Q: What does HSE06 + Boltzmann transport with a constant relaxation time give for hexagonal SnNb<sub>3</sub>S<sub>6</sub> (P6<sub>3</sub>22, No. 182) (r2SCAN structure) (remark: the same calculation in r2SCAN missed its lab check on Hall coefficients for a constant mean free path; so anisotropic that a polycrystal's value can lie far from the mean)?
A: The normal Hall coefficient at 295 K (low field along a, negative for n-type conduction) is 3.44 ×10⁻¹⁰ m³/C, the low-field ordinary Hall coefficient R<sub>H</sub> at 295 K for B ∥ c is 14.2 ×10⁻¹⁰ m³/C and the 295 K ordinary Hall coeff. (low field, avg. over directions, − for electrons, + for holes) is 7.03 ×10⁻¹⁰ m³/C.

Task: estimate the PBEsol + Boltzmann transport with a constant relaxation time result for Cu (r2SCAN structure) (remark: the same calculation in r2SCAN missed its lab check on Hall coefficients for a constant mean free path).
Answer: low-field ordinary Hall constant at 295 K (positive if hole-like) -0.453 ×10⁻¹⁰ m³/C

Q: What does HSE06 + Boltzmann transport with a constant mean free path give for MgCu2-type BaPd<sub>2</sub> (r2SCAN structure) (remark: the same calculation in r2SCAN missed its lab check; the mean Hall coefficient's sign depends on the scattering that is assumed)?
A: The low-field ordinary Hall constant at 295 K (positive if hole-like) is -36.9 ×10⁻¹⁰ m³/C.

Task: estimate the HSE06 + Boltzmann transport with a constant relaxation time result for orthorhombic LaRe<sub>2</sub>Si<sub>2</sub> (Imma, No. 74) (r2SCAN structure, axes a < b < c) (remark: the same calculation in r2SCAN missed its lab check on Hall coefficients for a constant mean free path; a component's sign depends on the scattering that is assumed; so anisotropic that a polycrystal's value can lie far from the mean).
Answer: normal Hall coefficient at 295 K (low field along a, negative for n-type conduction) -7.43 ×10⁻¹⁰ m³/C, ordinary low-field Hall coefficient R<sub>H</sub> for B ∥ b at 295 K (negative for electrons) -0.962 ×10⁻¹⁰ m³/C, low-field ordinary Hall coefficient R<sub>H</sub> at 295 K for B ∥ c 1.78 ×10⁻¹⁰ m³/C and 295 K ordinary Hall coeff. (low field, avg. over directions, − for electrons, + for holes) -2.21 ×10⁻¹⁰ m³/C

Task: estimate the HSE06 + Boltzmann transport with a constant mean free path result for orthorhombic LuOsB<sub>2</sub> (Pnma, No. 62) (r2SCAN structure, axes b < a < c) (remark: the same calculation in r2SCAN missed its lab check; a component's sign depends on the scattering that is assumed).
Answer: normal Hall coefficient at 295 K (low field along a, negative for n-type conduction) -21.5 ×10⁻¹⁰ m³/C, ordinary low-field Hall coefficient R<sub>H</sub> for B ∥ b at 295 K (negative for electrons) 16.2 ×10⁻¹⁰ m³/C, low-field ordinary Hall coefficient R<sub>H</sub> at 295 K for B ∥ c 7.76 ×10⁻¹⁰ m³/C and 295 K ordinary Hall coeff. (low field, avg. over directions, − for electrons, + for holes) 0.832 ×10⁻¹⁰ m³/C

Task: estimate the HSE06 + Boltzmann transport with a constant relaxation time result for CoPtO2 (R-3m) (r2SCAN structure) (remark: the same calculation in r2SCAN missed its lab check on Hall coefficients for a constant mean free path; the mean Hall coefficient's sign depends on the scattering that is assumed; may not be converged; so anisotropic that a polycrystal's value can lie far from the mean; numerically unsure, as it hardly conducts in one direction).
Answer: normal Hall coefficient at 295 K (low field along a, negative for n-type conduction) 0.672 ×10⁻¹⁰ m³/C, low-field ordinary Hall coefficient R<sub>H</sub> at 295 K for B ∥ c -3.08 ×10⁻¹⁰ m³/C and 295 K ordinary Hall coeff. (low field, avg. over directions, − for electrons, + for holes) -0.580 ×10⁻¹⁰ m³/C

Task: estimate the PBEsol + Boltzmann transport with a constant relaxation time result for HfGa (Pbcm) (r2SCAN structure, axes c < b < a) (remark: the same calculation in r2SCAN missed its lab check on Hall coefficients for a constant mean free path; so anisotropic that a polycrystal's value can lie far from the mean).
Answer: normal Hall coefficient at 295 K (low field along a, negative for n-type conduction) -6.39 ×10⁻¹⁰ m³/C, ordinary low-field Hall coefficient R<sub>H</sub> for B ∥ b at 295 K (negative for electrons) 2.20 ×10⁻¹⁰ m³/C, low-field ordinary Hall coefficient R<sub>H</sub> at 295 K for B ∥ c -3.81 ×10⁻¹⁰ m³/C and 295 K ordinary Hall coeff. (low field, avg. over directions, − for electrons, + for holes) -2.66 ×10⁻¹⁰ m³/C

Task: estimate the HSE06 + Boltzmann transport with a constant relaxation time result for Nb2Be17 (R-3m) (r2SCAN structure) (remark: the same calculation in r2SCAN missed its lab check on Hall coefficients for a constant mean free path).
Answer: normal Hall coefficient at 295 K (low field along a, negative for n-type conduction) 4.79 ×10⁻¹⁰ m³/C, low-field ordinary Hall coefficient R<sub>H</sub> at 295 K for B ∥ c 1.11 ×10⁻¹⁰ m³/C and 295 K ordinary Hall coeff. (low field, avg. over directions, − for electrons, + for holes) 3.56 ×10⁻¹⁰ m³/C

Task: estimate the PBEsol + Boltzmann transport with a constant mean free path result for orthorhombic Y<sub>3</sub>Pd<sub>2</sub>Si<sub>3</sub> (Cmcm, No. 63) (r2SCAN structure, axes a < b < c) (remark: the same calculation in r2SCAN missed its lab check; so anisotropic that a polycrystal's value can lie far from the mean).
Answer: normal Hall coefficient at 295 K (low field along a, negative for n-type conduction) -3.61 ×10⁻¹⁰ m³/C, ordinary low-field Hall coefficient R<sub>H</sub> for B ∥ b at 295 K (negative for electrons) 3.96 ×10⁻¹⁰ m³/C, low-field ordinary Hall coefficient R<sub>H</sub> at 295 K for B ∥ c 9.66 ×10⁻¹⁰ m³/C and 295 K ordinary Hall coeff. (low field, avg. over directions, − for electrons, + for holes) 3.34 ×10⁻¹⁰ m³/C

Task: estimate the LAK + Boltzmann transport with a constant mean free path result for tetragonal CaCu<sub>4</sub>Al<sub>8</sub> (I4/mmm, No. 139) (r2SCAN structure) (remark: the same calculation in r2SCAN missed its lab check).
Answer: normal Hall coefficient at 295 K (low field along a, negative for n-type conduction) 5.40 ×10⁻¹⁰ m³/C, low-field ordinary Hall coefficient R<sub>H</sub> at 295 K for B ∥ c 0.284 ×10⁻¹⁰ m³/C and 295 K ordinary Hall coeff. (low field, avg. over directions, − for electrons, + for holes) 3.70 ×10⁻¹⁰ m³/C

Q: What does LAK + Boltzmann transport with a constant relaxation time give for orthorhombic HfP<sub>2</sub> (Pnma, No. 62) (r2SCAN structure, axes b < a < c) (remark: the same calculation in r2SCAN missed its lab check on Hall coefficients for a constant mean free path; the mean Hall coefficient's sign depends on the scattering that is assumed; so anisotropic that a polycrystal's value can lie far from the mean)?
A: The normal Hall coefficient at 295 K (low field along a, negative for n-type conduction) is 36.0 ×10⁻¹⁰ m³/C, the ordinary low-field Hall coefficient R<sub>H</sub> for B ∥ b at 295 K (negative for electrons) is -21.3 ×10⁻¹⁰ m³/C, the low-field ordinary Hall coefficient R<sub>H</sub> at 295 K for B ∥ c is 12.1 ×10⁻¹⁰ m³/C and the 295 K ordinary Hall coeff. (low field, avg. over directions, − for electrons, + for holes) is 8.94 ×10⁻¹⁰ m³/C.

Q: What does HSE06 + Boltzmann transport with a constant mean free path give for hexagonal Mg<sub>2</sub>Tl (P-62m, No. 189) (r2SCAN structure) (remark: the same calculation in r2SCAN missed its lab check; a component's sign depends on the scattering that is assumed)?
A: The normal Hall coefficient at 295 K (low field along a, negative for n-type conduction) is 1.96 ×10⁻¹⁰ m³/C, the low-field ordinary Hall coefficient R<sub>H</sub> at 295 K for B ∥ c is -0.943 ×10⁻¹⁰ m³/C and the 295 K ordinary Hall coeff. (low field, avg. over directions, − for electrons, + for holes) is 0.993 ×10⁻¹⁰ m³/C.